Computed values

Crystal	Space group	System	Functional	Remark	Result
BaTeI	Immm	-	DFT (PBEsol)	doubtful	mh* (harmonic average over directions) 1.253 m0
BaMgAg₂Si	I4̄m2	-	DFT (PBEsol)	-	lowest q = 0 optical phonon frequency ν_opt (minus sign if imaginary) 62.19 cm^-1
Si₂CSn	Fmm2	under biaxial strain of +3.6% in the (001) plane, other dimensions fixed	optB88-vdW	-	elastic strain energy 30.91 meV/atom; mean biaxial stress (tension positive) 6.512 GPa
NiAg5	Cmmm	-0.75% biaxial strain in the (001) plane	MACE-MPA-0 (machine-learned potential)	-	volume 16.8 Å³/atom